Task: estimate the r2SCAN result for CaTmCuSe2S [Cmcm].
Answer: electron mass parallel to the a-axis 0.36 m_e, electron effective mass along b 0.88 m_e and conduction-band effective mass along c 1.0 m_e

Task: estimate the r²SCAN+rVV10 result for Ba2AuBi2 [C2/m].
Answer: Re(ε) at 633 nm 8.3 and imaginary part of the dielectric function at 633 nm 16

Task: estimate the r2SCAN result for Sr2Ni2Ir [Immm].
Answer: average Sr Bader charge 1.27 e, average Ni Bader charge -0.59 e and average Ir Bader charge -1.37 e

Q: What does r2SCAN give for Pd3Ag [Pm-3m]?
A: The average Pd Bader charge is -0.05 e and the average Ag Bader charge is 0.16 e.

Task: estimate the r²SCAN+rVV10 result for Nd7AsBr12 [R-3].
Answer: NN Nd–As separation 2.78 Å and NN Nd–Br separation 2.95 Å

Task: estimate the r²SCAN+U result for Ba2CaCuSb2F14 [C2/c].
Answer: electron occupation of the 5p subshell per barium atom 6.0, centre of gravity of the occupied Ba 5p states with respect to the top of the valence band -10.64 eV, electron occupation of the 3d subshell per copper atom 9.1, centre of gravity of the occupied Cu 3d states with respect to the top of the valence band -3.40 eV, electron occupation of the 5s subshell per antimony atom 1.7 and centre of gravity of the occupied Sb 5s states with respect to the top of the valence band -5.25 eV

Task: estimate the r2SCAN result for LaNb6Sn6 [P6/mmm].
Answer: electron occupation of the 5s subshell per tin atom 1.3, mean energy of the filled tin 5s states measured from the Fermi level -7.50 eV, electron occupation of the 5p subshell per tin atom 2.7 and mean energy of the filled tin 5p states measured from the Fermi level -2.57 eV

Task: estimate the r²SCAN+rVV10 result for PaBr11 [P-1].
Answer: mean Pa Bader volume 19.0 Å³ and mean Br Bader volume 36.2 Å³